Calculated properties

At the DFT (r2SCAN) level, CaCu$_2$Si [P6$_3$/mmc, hexagonal] shows a density of 4.57 g/cm³, an energy above competing phases of -2 meV/atom, a cohesive energy of 3.98 eV/atom and a states at Fermi level of 0.30 per eV per atom. At the DFT (PBE) level, Ti$_3$B$_2$N$_2$ [R$\bar{3}$m, rhombohedral] shows a volume of 9.2 Å³/atom. At the DFT (r2SCAN) level, GdMgOsH$_6$ [F$\bar{4}$3m, cubic] (remark: the magnetic order is undecided) shows a largest atomic moment of 6.86 μB, a magnetisation of 0.00 T, a size of the spin polarisation at Fermi level of 0.0 % and a lead of parallel spins over the best other order of -1 meV per magnetic atom. At the phonons alone in r2SCAN, at 300 K level, NbTc$_2$Sb [Fm$\bar{3}$m, cubic] shows a mean free path of electrons at 300 K of 16.8 nm. At the DD-r2SCANH with spin-orbit coupling level, AgHgGaSe3 [C2221] shows an excess of the least direct gap over the band gap by DD-r2SCANH of 0.03 eV. According to anisotropic Eliashberg theory in PBEsol, Hf$_2$SnN MAX phase [P6$_3$/mmc, hexagonal] has a superconducting temperature by anisotropic Eliashberg theory of 0.6 K. At the DFT (r2SCAN) level, CsAu3S2 [P-3m1] shows a density of 7.25 g/cm³ and a cohesive energy of 3.38 eV/atom. At the DFT (r2SCAN) level, TlHfS$_2$ [P6$_3$/mmc, hexagonal] (remark: the magnetic order is undecided) shows a largest atomic moment of 0.16 μB, a magnetisation of 0.05 T, a size of the spin polarisation at Fermi level of 58 % and a lead of parallel spins over the best other order of 1 meV per magnetic atom. According to DFT (r2SCAN), K$_2$HfS$_2$F$_2$ [C2/m, monoclinic] has a net magnetic moment of 0.00 μB/atom. According to r2SCAN+rVV10, Rb$_3$SnSbH$_2$ [R3m, rhombohedral] has a volume of 31.8 Å³/atom. According to DFT (PBE), HfNiAs [Pnma] has a volume of 15.3 Å³/atom. At the r2SCAN with independent particles and HSE06's gap level, tetragonal tin difluoride shows an electronic permittivity by independent particles of 3.25, a Abbe number of 20.9, a spread of the onset of absorption between polarisations of 0.02 eV, a limiting solar efficiency of a film 500 nm thick of 0.0 % and an absorption coefficient at 589 nm of 0.00 per μm. According to DFT (r2SCAN), AuSb8 [P-3m1] has a volume of 29.5 Å³/atom. At the r2SCAN+rVV10 level, CsKPtP$_2$ [Cmcm, orthorhombic] (remark: without LO-TO splitting) shows a highest zone-center phonon frequency of 510 cm-1. According to hybrid DFT (HSE06), CdSnP2 [Pna21] has a calculated least direct gap of 1.26 eV. In experiments on CdSnP2 (I-42d), the band gap is 1.14 eV. According to DFT (r2SCAN), K$_2$Li$_3$InO$_4$ [P$\bar{1}$, triclinic] has a volume of 13.3 Å³/atom. According to r2SCAN+rVV10, calcium tantalum oxynitride [Cc, monoclinic] has a net magnetic moment of 0.00 μB/atom. At the r2SCAN+rVV10 level, Tl$_4$Ta$_2$Se$_{11}$ [P$\bar{1}$, triclinic] (remark: without LO-TO splitting) shows a highest zone-center phonon frequency of 286 cm-1. According to r2SCAN+U+rVV10, MnBr3 [R-3c] has a largest atomic moment of 4.17 μB, a magnetisation of 0.45 T, a size of the spin polarisation at Fermi level of 100 % and a lead of parallel spins over the best other order of 41 meV per magnetic atom. At the DFT (r2SCAN) level, YIrGe [Pnma, orthorhombic] shows a density of 10.49 g/cm³, an energy above competing phases of -34 meV/atom, a cohesive energy of 6.06 eV/atom and a states at Fermi level of 0.32 per eV per atom. At the DFT (PBEsol) level, HfSb2 [I4/mcm] shows a phonon-limited resistivity at 300 K of 58.8 μΩ cm. At the the Bethe-Salpeter equation (on r2SCAN's bands) level, Cs$_2$Rb$_2$MoO$_5$ [C2, monoclinic] (gap: HSE06) shows a binding energy of the lowest singlet exciton by the Bethe-Salpeter equation of 2.249 eV, a height of the first bright exciton above the lowest singlet of 450 meV, a total oscillator strength of the first bright exciton of 0.12 per nm³, a best-polarised oscillator strength of the first bright exciton of 0.4 per nm³ and a height of the lowest singlet exciton above the lowest triplet of 391.8 meV. According to r2SCAN+rVV10, Mg$_5$Cd$_3$Ta$_4$O$_{18}$ [P3, trigonal] has a formation energy of -2.78 eV/atom. According to DFT (r2SCAN), Mo$_6$Be$_2$C$_7$ [R3m, rhombohedral] has a formation energy of -0.17 eV/atom.